Q: What does ωB97M-V/SMD//B3LYP-D4 with 12 explicit outer waters give for the aqueous equilibrium [Cr(H2O)6]³⁺ + H2PO4⁻ ⇌ [Cr(H2PO4)(H2O)5]²⁺ + H2O (ligand, in any protonation state: phosphate) (remark: this method missed its lab check; the method's mean absolute error on like measurements is 1.8 log units)?
A: The decadic logarithm of the complexation constant at 25 °C is 2.5 and the standard Gibbs free energy change for the reaction at 25 °C is -14.2 kJ/mol.

Q: What does PBE0-D3(BJ)/SMD//B3LYP-D4 with 12 explicit outer waters give for [CoF₃(H₂O)₃] + F⁻ = [CoF₄(H₂O)₂]⁻ + H₂O in water (remark: the same calculation in ωB97M-V/SMD missed its lab check; the method's mean absolute error on like measurements is 2.2 log units)?
A: The decadic logarithm of the complexation constant at 25 °C is -2.5.

Task: estimate the ωB97M-V/SMD//B3LYP-D4 with 12 explicit outer waters result for the aqueous complexation reaction [Al(H₂O)₆]³⁺ + C₆H₈N₃O₂⁻ = [Al(C₆H₈N₃O₂)(H₂O)₃]²⁺ + 3 H₂O (ligand, in any protonation state: L-histidinate) (remark: this method missed its lab check; the method's mean absolute error on like measurements is 1.8 log units).
Answer: decadic logarithm of the complexation constant at 25 °C 8.8 and standard Gibbs free energy change for the reaction at 25 °C -50.0 kJ/mol

Task: estimate the PBE0-D3(BJ)/SMD//B3LYP-D4 with no outer waters result for the aqueous equilibrium [Al(C2O4)2(H2O)2]⁻ + C2O4²⁻ ⇌ [Al(C2O4)3]³⁻ + 2 H2O (ligand, in any protonation state: oxalate) (remark: the same calculation in ωB97M-V/SMD missed its lab check; the method's mean absolute error on like measurements is 8.8 log units).
Answer: decadic logarithm of the complexation constant at 25 °C 14.9

Q: What does PBE0-D3(BJ)/SMD//B3LYP-D4 with no outer waters give for the addition of one HO₂⁻ ligand to [Y(HO₂)₂(H₂O)₅]⁺ in water to form neutral [Y(HO₂)₃(H₂O)₃] with loss of 2 H₂O (ligand, in any protonation state: peroxide) (remark: the same calculation in ωB97M-V/SMD missed its lab check; the method's mean absolute error on like measurements is 8.8 log units)?
A: The decadic logarithm of the complexation constant at 25 °C is 12.8.

Q: What does ωB97M-V/C-PCM//B3LYP-D4 with no outer waters give for the aqueous equilibrium [Ru(H2O)6]³⁺ + C3H2O4²⁻ ⇌ [Ru(C3H2O4)(H2O)4]⁺ + 2 H2O (ligand, in any protonation state: malonate) (remark: the same calculation in ωB97M-V/SMD missed its lab check)?
A: The decadic logarithm of the complexation constant at 25 °C is 41.6.

Q: What does r2SCAN-D4/SMD//B3LYP-D4 with no outer waters give for the aqueous equilibrium [Cu(SO4)(H2O)3]⁻ + SO4²⁻ ⇌ [Cu(SO4)2]³⁻ + 3 H2O (ligand, in any protonation state: sulfate) (remark: the same calculation in ωB97M-V/SMD missed its lab check; the method's mean absolute error on like measurements is 8.8 log units)?
A: The decadic logarithm of the complexation constant at 25 °C is 5.0.

Q: What does r2SCAN-D4/SMD//B3LYP-D4 with no outer waters give for the reaction [Ru(C₂H₄NO₂)(H₂O)₄]²⁺ + C₂H₄NO₂⁻ ⇌ [Ru(C₂H₄NO₂)₂(H₂O)₂]⁺ + 2 H₂O in aqueous solution (ligand, in any protonation state: glycinate) (remark: the same calculation in ωB97M-V/SMD missed its lab check; the method's mean absolute error on like measurements is 8.8 log units)?
A: The decadic logarithm of the complexation constant at 25 °C is 23.7.

Task: estimate the PBE0-D3(BJ)/SMD//B3LYP-D4 with no outer waters result for the aqueous equilibrium [Mn(H2O)6]²⁺ + NH2OH ⇌ [Mn(NH2OH)(H2O)5]²⁺ + H2O (ligand, in any protonation state: hydroxylamine) (remark: the same calculation in ωB97M-V/SMD missed its lab check; the method's mean absolute error on like measurements is 8.8 log units).
Answer: decadic logarithm of the complexation constant at 25 °C 1.1

Q: What does r2SCAN-D4/SMD//B3LYP-D4 with 12 explicit outer waters give for the aqueous equilibrium [Ru(H2O)6]³⁺ + C3H3N2⁻ ⇌ [Ru(C3H4N2)(OH)(H2O)4]²⁺ + H2O (ligand, in any protonation state: imidazole) (remark: the same calculation in ωB97M-V/SMD missed its lab check; the method's mean absolute error on like measurements is 1.9 log units)?
A: The decadic logarithm of the complexation constant at 25 °C is 27.3.

Task: estimate the ωB97M-V/C-PCM//B3LYP-D4 with no outer waters result for the aqueous equilibrium [CdCl2(H2O)4] + Cl⁻ ⇌ [CdCl3(H2O)3]⁻ + H2O (remark: the same calculation in ωB97M-V/SMD missed its lab check).
Answer: decadic logarithm of the complexation constant at 25 °C 3.9

Task: estimate the LC-ωPBE-D3(BJ)/SMD//B3LYP-D4 with no outer waters result for the aqueous-phase ligand exchange equilibrium [Cr(NH₃)₅(H₂O)]³⁺ + NH₃ ⇄ [Cr(NH₃)₆]³⁺ + H₂O (remark: the same calculation in ωB97M-V/SMD missed its lab check; the method's mean absolute error on like measurements is 8.8 log units).
Answer: decadic logarithm of the complexation constant at 25 °C 5.8

Task: estimate the PBE0-D3(BJ)/SMD//B3LYP-D4 with no outer waters result for [BF₃(H₂O)] + F⁻ = [BF₄]⁻ + H₂O in water (remark: the same calculation in ωB97M-V/SMD missed its lab check; the method's mean absolute error on like measurements is 8.8 log units).
Answer: decadic logarithm of the complexation constant at 25 °C 24.7

Q: What does LC-ωPBE-D3(BJ)/SMD//B3LYP-D4 with no outer waters give for the ligand exchange [Ti(H₂O)₆]³⁺ + Cl⁻ → [TiCl(H₂O)₅]²⁺ + H₂O in water (remark: the same calculation in ωB97M-V/SMD missed its lab check; the method's mean absolute error on like measurements is 8.8 log units)?
A: The decadic logarithm of the complexation constant at 25 °C is 11.6.

Task: estimate the r2SCAN-D4/SMD//B3LYP-D4 with 12 explicit outer waters result for the aqueous equilibrium [Hg(H2O)6]²⁺ + C2H7NO ⇌ [Hg(C2H7NO)(H2O)3]²⁺ + 3 H2O (ligand, in any protonation state: ethanolamine) (remark: the same calculation in ωB97M-V/SMD missed its lab check; the method's mean absolute error on like measurements is 1.9 log units).
Answer: decadic logarithm of the complexation constant at 25 °C 9.3

Task: estimate the LC-ωPBE-D3(BJ)/SMD//B3LYP-D4 with no outer waters result for the aqueous equilibrium [Ga(H2O)6]³⁺ + C6H5N3 ⇌ [Ga(C6H5N3)(H2O)5]³⁺ + H2O (ligand, in any protonation state: benzotriazole) (remark: the same calculation in ωB97M-V/SMD missed its lab check; the method's mean absolute error on like measurements is 8.8 log units).
Answer: decadic logarithm of the complexation constant at 25 °C 2.1